First-principles data

r2SCAN on r2SCAN+rVV10 geometries gives a surface Ti atom (bonded to 5 N, and to N of the adsorbate; 0.1 Å below the adsorbate-free surface's top heavy atom) beside intact adsorbed aniline on TiN(100) (clean surface) (adsorption density 0.86 nm⁻²) a ground-state QTAIM charge of Ti of 1.84 e and a Bader atomic charge q(Ti) in the core-hole final state, hole charge counted of 1.47 e.
r2SCAN meta-GGA gives a Zn atom (bonded to 4 O; 2.85 Å from the defect) at an O vacancy holding one H (charge -1; as H on metal; the missing O was bonded to 1 In and 2 Zn; nearest metals Zn at 1.9 Å, Zn at 1.9 Å, In at 2.5 Å, Zn at 3.0 Å and Ga at 3.1 Å) in amorphous indium gallium zinc oxide with an atomic ratio of In:Ga:Zn = 1:1:4 (remark: such values missed their lab check; a learned potential made the glass; metals trap two of the electrons, and in HSE06 such forms are almost never as stable as charge +1; includes a lasting rearrangement of the glass) an electric quadrupole interaction constant C_Q(⁶⁷Zn) of 17.8 MHz and an asymmetry parameter of the nuclear quadrupole interaction of 0.16.
LAK on r2SCAN geometries gives an O atom (bonded to 1 In, 2 Ga and 1 Zn; 2.92 Å from the defect) at an O vacancy holding one H (charge +1; as H on metal; the missing O was bonded to 2 In and 1 Zn; nearest metals In at 2.1 Å, Zn at 2.5 Å, In at 2.6 Å, Zn at 2.9 Å and Zn at 3.7 Å) in low-density amorphous InGaZnO4 (4.75 g/cm³) (remark: such values missed their lab check; a learned potential made the glass) a C_Q(¹⁷O) of 4.20 MHz.
HSE06 hybrid DFT gives interstitial N in β-Ga2O3 (C2/m) (net spin 1 μB at charge 0 and 0 μB at charge -1, in a metastable form at charge -1) (remark: the host also self-traps holes; such energies were too low in their lab check) a classical (Franck-Condon) emission energy for radiative hole capture at charge -1 of 2.41 eV.
ωB97M-V//r2SCAN+rVV10 predicts that AlCl3 on Si0.5Ge0.5(100)-(2×1):H, one H on every dimer atom (adsorbed as the whole molecule, 0.82 per square nanometre) (remark: not checked against measurements; one random arrangement of the alloy) has an Ead referenced to 0.5 Al2Cl6 of -0.16 eV.
r2SCAN meta-GGA gives an In atom (bonded to 6 O at 2.10 to 2.27 Å) in amorphous In2O3 (defect-free, quenched sample 2) (remark: such values missed their lab check, which had only other elements; a learned potential made the glass; the sign means little, as η is near 1) an indium-115 quadrupolar coupling C_Q of -127 MHz and an asymmetry parameter of the nuclear quadrupole interaction of 0.92.
RPBE + a wind-force scattering model gives the exchange of a solute Cr atom with a neighboring Cu vacancy in Cu (copper) (Fm-3m, no. 225) (hop length 2.53 Å, hop vector (0, 0.5, 0.5) in units of the lattice vectors a, b, c) (remark: the same calculation in r2SCAN missed its lab check) a K (= Z*w·ρ, j ∥ jump direction, negative along the electron flow) of -146 uOhm cm.
HSE06 hybrid DFT predicts that a vacancy of Si next to interstitial O in β-Si3N4 (P63/m) (charge +3, spin 1/2, about C1 symmetry, nucleus: N with 2 N at 1.35 to 1.36 Å and 1 O at 1.37 Å, part of the defect and with the most spin) has a smallest-magnitude principal value of the ¹⁴N hyperfine tensor of 31.9 MHz, a ¹⁴N principal hyperfine coupling constant (middle by magnitude) of 33.1 MHz, a largest-magnitude principal value of the ¹⁴N hyperfine tensor of 126 MHz and a core polarisation term of the ¹⁴N isotropic HFCC of -30.7 MHz.